DFT results

tetrataenite (FeNi); r2SCAN meta-GGA; net magnetic moment μ: 1.76 Bohr magnetons per atom; vs experimental value: Fe0.5Ni0.5 (alloy, Fm-3m): saturation moment per atom = 1.56 μB (single crystal, 300 K, disordered, volume magnetization)
Cu2(NH3)4SO4 (space group I-4, No. 82); r2SCAN+U; net magnetic moment μ: 0.00 Bohr magnetons per atom
Hf4NbTe4 (space group I4/m, No. 87); r2SCAN+rVV10; net magnetic moment μ: 0.00 Bohr magnetons per atom
NaPd3Hg5 (space group Aem2, No. 39); r2SCAN meta-GGA; net magnetic moment μ: 0.00 Bohr magnetons per atom
Sc3RhO6 (space group R-3, No. 148); r2SCAN meta-GGA; net magnetic moment μ: 0.00 Bohr magnetons per atom
Si2TeS3 (space group P2_1, No. 4); r2SCAN+rVV10; net magnetic moment μ: 0.00 Bohr magnetons per atom
La2ZrTiO4N2 (space group Pc, No. 7); r2SCAN meta-GGA; net magnetic moment μ: 0.00 Bohr magnetons per atom
PtSnS3 (space group Pnma); r2SCAN+rVV10; net magnetic moment μ: 0.00 Bohr magnetons per atom
CdZnSi2As4 (space group I-4); r2SCAN meta-GGA; net magnetic moment μ: 0.00 Bohr magnetons per atom
MgMn3N (space group Pm-3m); r2SCAN meta-GGA (remark: the magnetic order is undecided); net magnetic moment μ: 0.00 Bohr magnetons per atom
Cr3BeSiB4 (space group Imm2, No. 44); r2SCAN meta-GGA; net magnetic moment μ: 0.00 Bohr magnetons per atom
LiPd2Be13B2 (space group P-6m2, No. 187); r2SCAN meta-GGA; net magnetic moment μ: 0.00 Bohr magnetons per atom
In2AlS4 (space group Imma, No. 74); r2SCAN+rVV10; net magnetic moment μ: 0.00 Bohr magnetons per atom
zinc titanium nitride (ZnTiN2) (space group I-42d, No. 122); r2SCAN meta-GGA; net magnetic moment μ: 0.00 Bohr magnetons per atom
LiYBi2 (space group P4/nmm, No. 129); r2SCAN meta-GGA; net magnetic moment μ: 0.00 Bohr magnetons per atom
chalcopyrite copper aluminum selenide (space group I-42d, No. 122); HSE06 hybrid DFT; net magnetic moment μ: 0.00 Bohr magnetons per atom